## monoclinic zirconia, Ge atom occupying a Zr lattice site (Ge_{Zr}), charge +1, spin 1/2, about C1 symmetry, nucleus: Zr with 7 O at 2.02 to 2.29 Å, 2.14 Å from the atom with the most spin
r²SCAN on HSE06 geometries results
remark: the isotropic part lacks core polarization; in a test radical the isotropic part was over 25% off the all-electron value
axial hyperfine parameter b of ⁹¹Zr (defined by A∥ = a + 2b): -0.35 MHz

## ordered Hf0.5Zr0.5O2 (Pc), Mg atom occupying a Hf lattice site (Mg_{Hf}), polar orthorhombic phase, Hf and Zr in alternate (001) planes, charge -1, spin 1/2, about C1 symmetry, nucleus: Zr with 7 O at 2.01 to 2.28 Å, 2.28 Å from the atom with the most spin
DD-PBE0 on HSE06 geometries results
remark: the isotropic part lacks core polarization
axial hyperfine parameter b of ⁹¹Zr (defined by A∥ = a + 2b): 0.24 MHz